[GAM] AuAg5 (space group P-62m): near-Fermi-level density of states (DOS, window half-width ≈ 0.2 eV) = 0.287 states/eV per atom
[GGA-PBEsol] monoclinic C8MoNb2Ta5 (space group C2/m), titanium substitutional on tantalum (Ti_Ta) (site 1 of 4), 1 out of 10: near-Fermi-level density of states (DOS, window half-width ≈ 0.4 eV) = 0.330 states/eV per atom
[SevenNet-l3i5 (machine-learned potential)] La2AuGe (space group P4/mmm), Cu substituting for Au, 1 in 8: substitution energy E_sub = 1.28 eV
[r²SCAN+SOC] hexagonal C2Hf4SbTe (space group P-6m2), boron substitutional on carbon (B_C), 1 out of 8: near-Fermi-level density of states (DOS, window half-width ≈ 0.4 eV) = 0.340 states/eV per atom
[r²SCAN+rVV10] trigonal HgS4Se2Zn5 (space group P3m1), arsenic substitutional on sulfur (As_S) (site 1 of 4), 1 out of 16 (remark: doubtful: the moment doesn't fit the electron count, so bands are partly filled on this k-mesh): net spin magnetic moment per cell = 0.522 Bohr magnetons, maximum atom-resolved spin moment = 0.119 Bohr magnetons
[r²SCAN] Sr4SbBr5 (space group C2/m): me* = 0.47 m₀
[GGA-PBEsol] ZrNi2Al5 (space group I4/mmm), (100) surface, 6.0 Å film: surface energy per unit area = 1.93 J/m^2
[HSE06] SrPdAu4 (space group P-6m2), Ba substituting for Sr, 1 in 6: near-Fermi-level density of states (DOS, window half-width ≈ 0.4 eV) = 0.214 states/eV per atom